Compound & System & Theory & Remark & ¹⁷O quadrupole coupling C_Q (eQV_zz/h) [MHz] & Quadrupole asymmetry parameter η \\
\hline
amorphous InGaZnO$_{4}$ with a low mass density of 5.24 g cm⁻³ & O atom (bonded to 2 Ga and 1 Zn at 1.84 to 1.92 Å), no defects, quench #4 & r2SCAN & such values missed their lab check; a learned potential made the glass & 5.31 & 0.22 \\